Simulation summary

Cu<sub>3</sub>AsSe<sub>4</sub> (Pm) by PET-OMat-S (machine-learned potential) -> volume 22.3 Å³ per atom
Li<sub>4</sub>Au<sub>3</sub>Sb (I4/mmm) by PET-MAD-S 1.6 (machine-learned potential) -> shear modulus (Hill average) 25.39 GPa, Young's modulus (Hill average) 65.83 GPa, elastic constant C11 96.52 GPa, elastic constant C12 43.62 GPa, elastic constant C13 39.12 GPa, elastic constant C33 61.94 GPa
BaLaNS (Pca2<sub>1</sub>) by GW (G₀W₀@PBEsol) -> calculated smallest direct gap 1.800 eV
CoPt<sub>4</sub> (I4/mmm), +1.6% biaxial strain in (001), no Poisson relaxation by PBEsol+DMFT -> calculated band gap 0.00 eV
chlorogermane (Cmc2<sub>1</sub>) by HSE06+D3 -> lattice constant a 7.226 Å, lattice constant b 5.603 Å, lattice constant c 8.400 Å, density 2.170 g/cm³, mean distance to the nearest neighbour 1.651 Å, shortest distance from Ge to its first shell of neighbours 1.515 Å
Ta<sub>3</sub>NbW<sub>2</sub>Ru<sub>2</sub> (Pmm2) by r2SCAN+rVV10 -> formation energy -0.30 eV per atom
FeCo<sub>8</sub> (I4/mmm) by SOGGA -> calculated band gap 0.00 eV
V<sub>7</sub>Cr<sub>6</sub> (R-3m), (0001) biaxial strain, ε = +4.5% by r2SCAN -> lattice constant a 4.903 Å, lattice constant c 24.67 Å, density 6.485 g/cm³, mean distance to the nearest neighbour 2.413 Å, shortest distance from V to its first shell of neighbours 2.240 Å, longest distance from V to its first shell of neighbours 3.056 Å
Y<sub>2</sub>AsSb (R-3m) by r2SCAN -> formation energy -1.61 eV per atom
CaWO4 (I41/a), +1% biaxial strain in the (100) plane by PBEsol (remark: doubtful) -> hole mass (harmonic mean over directions) 2.034 m_e
GaB<sub>4</sub>N<sub>3</sub>P<sub>2</sub> (R3m) by r2SCAN -> volume 9.3 Å³ per atom
K<sub>3</sub>WO<sub>4</sub>F (P-43m) by HSE06 (remark: doubtful: two programs disagree under PBEsol) -> mean distance from the W site to its 4 nearest neighbours 1.779 Å
C<sub>7</sub>H<sub>13</sub>ClN<sub>2</sub>O<sub>5</sub> (P2<sub>1</sub>/c), strained +1.2% in shear between [001] and [010] by LDA -> mean electron effective mass 3.63 electron masses
Mg<sub>2</sub>MnSe<sub>3</sub> (Imm2), external pressure of 1 GPa by MS2 -> net magnetic moment 0.83 μB per atom
Tl<sub>3</sub>NbO<sub>4</sub> (I-42m) by SevenNet-l3i5 (machine-learned potential) -> lowest optical phonon at the zone centre (negative if imaginary) -57.16 cm⁻¹
Li<sub>3</sub>AcSb<sub>2</sub> (P-3m1) by revM06 -> calculated smallest direct gap 2.448 eV
Mn3FePd4 (P2/m), +0.5% biaxial strain in the (001) plane by PBEsol -> volume 14.1 Å³ per atom
Hf<sub>3</sub>Pt (Pm-3n) by TM -> formation energy -0.50 eV per atom
AgAl<sub>3</sub>P<sub>2</sub>Se<sub>2</sub> (P-4m2) by WC -> calculated smallest direct gap 1.311 eV
Lu3In5 (Cmmm) by HSE06 -> density of states within about 0.2 eV of the Fermi level 0.460 states/eV per atom, shear modulus (Hill average) 30.33 GPa, Young's modulus (Hill average) 77.92 GPa, Poisson's ratio (Hill average) 0.284, longitudinal speed of sound in a polycrystal 3.304 km/s, transverse speed of sound in a polycrystal 1.813 km/s
Na<sub>3</sub>PuO<sub>4</sub> (Fmmm), (001) biaxial strain, ε = +3.6% by r2SCAN -> net magnetic moment 0.38 μB per atom
Au<sub>6</sub>InSb (I4/mmm) by r2SCAN (remark: without LO-TO splitting) -> highest zone-center phonon frequency 160 cm⁻¹
NaFeHfTe<sub>4</sub> (Cm) by HSE06 -> density of states within about 0.2 eV of the Fermi level 0.169 states/eV per atom, spin polarisation near the Fermi level 67.17 %, largest spin moment on one atom 2.125 μB
ZnHgAs<sub>2</sub>P<sub>2</sub> (C2), ordered, space group C2, 50% unlike pairs by HSE06 (remark: doubtful: it includes the strain energy of another functional's geometry) -> formation energy -0.06 eV per atom
ScInAl2N4 (Cmmm), at 1.5 GPa by PBEsol -> calculated smallest direct gap 2.490 eV
CaInSn (P63/mmc) by SG4 -> volume 26.0 Å³ per atom
EuPdRuGe<sub>2</sub> (I-4m2) by MACE-MPA-0 (machine-learned potential) (remark: without LO-TO splitting) -> highest zone-center phonon frequency 225 cm⁻¹
HgZn3S4 (P3m1), +2% biaxial strain in the (0001) plane by PBEsol -> lowest optical phonon at the zone centre (negative if imaginary) 30.38 cm⁻¹
Y<sub>3</sub>ZnGa<sub>2</sub> (I4/mmm), (001) biaxial strain, ε = +3% by SevenNet-0 (machine-learned potential) -> energy relative to the unstrained cell 8.756 meV/atom, mean in-plane stress, positive in tension 2.045 GPa
Sn<sub>4</sub>SiCGe<sub>4</sub> (P1), (001) biaxial strain, ε = -0.5% by PBEsol -> energy relative to the unstrained cell 0.573 meV/atom, mean in-plane stress, positive in tension -0.660 GPa
C22H17N (C2), at 1 GPa by r2SCAN+D3(BJ) -> calculated smallest direct gap 2.928 eV
V2MoS4Se2 (P-6m2), on the lattice of W2MoS4Se2 by rev-vdW-DF2 -> net magnetic moment 0.17 μB per atom